clean m-ZrO₂(1̄11), Zr atom (bonded to 3 N, H and 5 C, and to O of the surface) of intact adsorbed ZrCp(NMe2)3, coverage 0.75 × 10¹⁴ cm⁻² by HSE06 ΔSCF on r²SCAN+rVV10 geometries (remark: not checked against measurements; less sure for a transition metal in a compound) → Zr 3d5/2 BE shift relative to Zr with 3 N and 5 C neighbors in free ZrCp(NMe2)3 molecules 1.45 eV